Computed values

compound	space group	case	functional	work function [eV]
PaPt5Si	P4/mmm	(001)-oriented surface	r²SCAN	5.1